Calculated properties

When the reaction RuFCl2(g) + e⁻ → RuFCl⁺(g) + Cl(g) + 2e⁻ is calculated with r2SCAN-D4//ωB97X-D3(BJ) (remark: not checked against measurements), the thermochemical threshold energy at 0 K is 12.60 eV.
When the reaction HfH3Cl(g) + e⁻ → HfH2Cl⁺(g) + H(g) + 2e⁻ is calculated with B2GP-PLYP-D3(BJ)//ωB97X-D3(BJ) (remark: not checked against measurements), the thermochemical threshold energy at 0 K is 10.68 eV.
We ran CCSD(T)//ωB97X-D3(BJ) on the TeO2 + Cl⁺ + 2e⁻ channel in the electron ionization of gas-phase TeO2Cl (remark: not checked against measurements) and found that its thermochemical threshold energy at 0 K is 13.86 eV.
When the gas-phase dissociative electron attachment e⁻ + Si(allyl)(OMe)3 → Si(OMe)3⁻ + allyl is calculated with PBE0-D3(BJ)//ωB97X-D3(BJ) (remark: not checked against measurements), the thermochemical threshold energy at 0 K is 1.95 eV.
We ran PBE0-D3(BJ)//ωB97X-D3(BJ) on the gas-phase dissociative ionization e⁻ + AlMe2(GeH3) → AlMe(GeH3) + CH3⁺ + 2 e⁻ (remark: not checked against measurements) and found that its thermochemical threshold energy at 0 K is 13.30 eV.
When the gas-phase ion-pair formation e⁻ + GaMe(NCO) → GaMe⁺ + NCO⁻ + e⁻ is calculated with CCSD(T)//ωB97X-D3(BJ) (remark: not checked against measurements), the thermochemical threshold energy at 0 K is 7.18 eV.
We ran r2SCAN-D4//ωB97X-D3(BJ) on the gas-phase dissociative ionization e⁻ + MoF3Cl2 → MoF3Cl + Cl⁺ + 2 e⁻ (remark: not checked against measurements) and found that its thermochemical threshold energy at 0 K is 15.81 eV.
When the gas-phase electron-impact dissociative ionization ZrF2(NH2) + e⁻ → NH2⁺ + ZrF2 + 2e⁻ is calculated with B2GP-PLYP-D3(BJ)//ωB97X-D3(BJ) (remark: not checked against measurements; a ground state's spin is unsure), the thermochemical threshold energy at 0 K is 15.71 eV.